r2SCAN meta-GGA run on Ti5NbCN5 [P3m1], neutral nitrogen antisite on the carbon site, 48-atom supercell (remark: doubtful: the cells may differ in a second way, such as a distortion that only some of them made, so their differences needn't come from the stated change) finished: mean outward shift of the defect site's first shell of neighbours = 0.006 Å, largest shift of a host atom = 0.111 Å
r2SCAN meta-GGA run on ThPtIn [P-62m], neutral missing thorium atom, 27-atom supercell finished: mean outward shift of the defect site's first shell of neighbours = -0.015 Å, largest shift of a host atom = 0.260 Å
r2SCAN meta-GGA run on AuCu5Sn4 [P1], neutral missing copper atom (next to 2 Au, 3 Cu and 5 Sn), 30-atom supercell finished: mean outward shift of the defect site's first shell of neighbours = -0.078 Å, largest shift of a host atom = 0.260 Å
r2SCAN meta-GGA run on Mo2Ru2CN [Pm], neutral ruthenium antisite on the molybdenum site (next to 2 C and 1 N), 36-atom supercell finished: mean outward shift of the defect site's first shell of neighbours = -0.018 Å, largest shift of a host atom = 0.051 Å
r2SCAN meta-GGA run on Ga5Al3P8 [Pm], neutral phosphorus antisite on the aluminum site (site 2 of 3), 32-atom supercell finished: mean outward shift of the defect site's first shell of neighbours = -0.021 Å, largest shift of a host atom = 0.124 Å
r2SCAN meta-GGA run on TiGaAl [I41/amd], neutral Al vacancy, 24-atom cell finished: mean outward shift of the defect site's first shell of neighbours = -0.030 Å, largest shift of a host atom = 0.073 Å
DFT (PBEsol) run on PdCuP2O7 [C2], neutral missing oxygen atom (site 1 of 4), 33-atom supercell (remark: not the ground state) finished: mean outward shift of the defect site's first shell of neighbours = -0.282 Å, largest shift of a host atom = 0.649 Å
r2SCAN meta-GGA run on Mg4La3Sc [P4/mmm], neutral lanthanum antisite on the magnesium site (9-fold site), 32-atom supercell finished: mean outward shift of the defect site's first shell of neighbours = 0.090 Å, largest shift of a host atom = 0.201 Å
r2SCAN meta-GGA run on V4PdS8 [I-4m2], neutral S vacancy (3-fold site), 26-atom cell (remark: doubtful: the cell, or its vacuum, may be too small for this result) finished: mean outward shift of the defect site's first shell of neighbours = 0.582 Å, largest shift of a host atom = 0.699 Å
r2SCAN meta-GGA run on GaAl6P3As4 [P-1], neutral gallium antisite on the aluminum site (next to 1 As and 5 P), 28-atom supercell finished: mean outward shift of the defect site's first shell of neighbours = 0.038 Å, largest shift of a host atom = 0.048 Å
r2SCAN meta-GGA run on Ca5Y3S8 [R-3m], neutral Ca vacancy (site 2 of 3), 32-atom cell finished: mean outward shift of the defect site's first shell of neighbours = 0.039 Å, largest shift of a host atom = 0.063 Å
r2SCAN meta-GGA run on HfPd2P2 [P-3m1], neutral missing palladium atom, 30-atom supercell finished: mean outward shift of the defect site's first shell of neighbours = -0.096 Å, largest shift of a host atom = 0.119 Å
r2SCAN meta-GGA run on TaNb15 [Cmmm], neutral missing niobium atom (site 5 of 7), 32-atom supercell finished: mean outward shift of the defect site's first shell of neighbours = -0.072 Å, largest shift of a host atom = 0.084 Å
r2SCAN meta-GGA run on Ca2Ag4ZnGa3 [P-4m2], neutral missing calcium atom, 30-atom supercell finished: mean outward shift of the defect site's first shell of neighbours = -0.002 Å, largest shift of a host atom = 0.102 Å
r2SCAN meta-GGA run on Hf4NbCN4 [R3m], neutral Hf vacancy (site 2 of 4), 30-atom cell finished: mean outward shift of the defect site's first shell of neighbours = 0.087 Å, largest shift of a host atom = 0.197 Å
r2SCAN meta-GGA run on ScTiCu4GaAl [P4/mmm], neutral Ga-on-Al antisite, 32-atom cell finished: mean outward shift of the defect site's first shell of neighbours = 0.015 Å, largest shift of a host atom = 0.015 Å